Calculated properties

tetragonal Sn3Zn3Se5Te (P4mm) by GGA-PBEsol → electronic density of states near the Fermi level (within about 0.4 eV) 0.217 states/eV per atom
monoclinic Zn6SSeTe4 (Cm) by PET-MAD-S 1.6 (machine-learned potential) → GH 18.11 GPa, Hill Young's modulus EH 46.28 GPa, Voigt-Reuss-Hill Poisson ratio ν_VRH 0.278, longitudinal wave velocity of the polycrystalline aggregate 3.352 km s⁻¹, S-wave velocity of the polycrystalline material 1.860 km s⁻¹, Debye temperature (elastic) 206.1 K
monoclinic CrMn2I6 (C2/m) by PET-OMat-S (machine-learned potential) (remark: doubtful: it includes the strain energy of another functional's geometry) → heat of formation -0.5 eV per atom
monoclinic Ca2Fe2Ga2C (C2/m) by PET-OMat-S (machine-learned potential) → heat of formation -0.2 eV per atom
Ti2RuNi2Si5 (P4mm) by GGA-PBEsol → V/N 13 Å³ per atom
monoclinic CsRbCu4Cl4I2 (Pm) by HSE → calculated VBM–CBM gap 3.4 eV
tetragonal Rb2NaSbO4 (I-4) by GGA-PBEsol → D_calc 4.004 g/cc, average nearest-neighbor distance ⟨dNN⟩ 2.202 Å, cell length a 6.303 Å, lattice parameter c 7.926 Å, average Rb-site bond length (4 nearest neighbors) 2.910 Å
monoclinic HfTaMo2O8 (C2/m) by GGA-PBEsol → V/N 12 Å³ per atom
tetragonal Y2CuZn4Ga3 (P-4m2), +2% biaxial strain in the (100) plane by SevenNet-0 (machine-learned potential) → strain energy 2.464 meV per atom, half-trace of the in-plane stress tensor (compression negative) 1.076 GPa
CsKMoBr6 (F-43m), on the lattice of CsKUBr6 by r²SCAN → electronic density of states near the Fermi level (within about 0.2 eV) 0.752 states/eV per atom, spin polarization near the Fermi level 100 %, largest on-site spin moment 1.815 μ_B
tetragonal Cs2KYBr6 (P4/mmm), P4/mmm order with 33% unlike pairs by PBE0 → calculated VBM–CBM gap 4.4 eV
cubic Mg2Pd (Fm-3m) by LDA → elastic constant C44 16.33 GPa, Voigt-Reuss-Hill Poisson ratio ν_VRH 0.353, longitudinal wave velocity of the polycrystalline aggregate 4.634 km s⁻¹, S-wave velocity of the polycrystalline material 2.211 km s⁻¹, Debye temperature (elastic) 273.9 K
tetragonal HgF (I4/mmm), at 1.5 GPa by HSE06+D3 (remark: doubtful: two programs disagree under rev-vdW-DF2) → calculated VBM–CBM gap 2.2 eV
LuGa2Al2 (I4/mmm) by revTPSS → electronic density of states near the Fermi level (within about 0.2 eV) 0.379 states/eV per atom
hexagonal RaO (P6_3/mmc) by HSE → calculated VBM–CBM gap 3.3 eV
tetragonal Sc4TaNbCo6 (I4/mmm) by HSE12s → electronic density of states near the Fermi level (within about 0.4 eV) 0.440 states/eV per atom, spin polarization near the Fermi level 20.33 %, largest on-site spin moment 1.876 μ_B